Computed values

## In3ZrHf2, (010) thin film, approximately 13 Å in thickness, {110}-oriented with respect to the parent tetragonal axes
r²SCAN results
theoretical band gap: 0.00 eV

## Ba3NiRu2Ir3Sb5As (P1)
HSE06 results
theoretical band gap: 0.00 eV